Computed values

[r2SCAN] orthorhombic HfSnO₄(100) surface (Cmmm, orthorhombic), outermost layer O, subsurface HfSnO₂, from the bulk band edges: ionization potential (IP) = 7.83 eV
[r²SCAN+rVV10] triclinic C₂₀H₂₆O₁₆Zn₂(100) surface (P1̄, triclinic), outermost layer Zn, subsurface O, from the bulk band edges: ionization potential (IP) = 6.38 eV
[r²SCAN+rVV10] monoclinic CH₃NH₃AsO₂·H₂O(101) surface (P2₁, monoclinic), outermost layer H (out of HN), subsurface O, a half-occupied layer of H, 2 H, O, 2 H, HN and C, from the bulk band edges: ionization potential (IP) = 4.73 eV
[HSE06] BeSnSb2 (I-42d), (001) surface, ending in half a plane of Sb over BeSn, from the bulk band edges: ionization potential (IP) = 4.94 eV
[HSE06] monoclinic InAl₃N₄(101̄) surface (Cm, monoclinic), outermost layer InAlN₂, subsurface N, from the bulk band edges: ionization potential (IP) = 5.41 eV
[r²SCAN+rVV10] monoclinic VS₃(102) surface (P2₁/m, monoclinic), outermost layer a half-occupied layer of S, subsurface S, V, S, S, a half-occupied layer of S and S, from the bulk band edges: ionization potential (IP) = 4.93 eV
[r²SCAN+U] Mn3(PO4)2 (P21/c), (011) surface, ending in half a plane of O over Mn, half a plane of O and P, from the bulk band edges: ionization potential (IP) = 6.39 eV
[HSE06] orthorhombic BaCuScSe₃(130) surface (Cmcm, orthorhombic), outermost layer Cu, subsurface Ba, from the bulk band edges: ionization potential (IP) = 4.32 eV
[r2SCAN] triclinic NaTbP₂S₆(101) surface (P1̄, triclinic), outermost layer 2 S, subsurface S, from the bulk band edges (remark: 4f levels left out): ionization potential (IP) = 6.25 eV
[r2SCAN] Ag2Al2TeS3 (C2), (110) surface, ending in Ag over S, from the bulk band edges: ionization potential (IP) = 6.03 eV
[r²SCAN+U] triclinic Co₂B₂O₅(101̄) surface (P1̄, triclinic), outermost layer O, subsurface Co, from the bulk band edges: ionization potential (IP) = 6.08 eV
[HSE06] orthorhombic ZnAlON(100) surface (Pca2₁, orthorhombic), outermost layer ZnAlON, subsurface ZnAlON, from the bulk band edges: ionization potential (IP) = 6.77 eV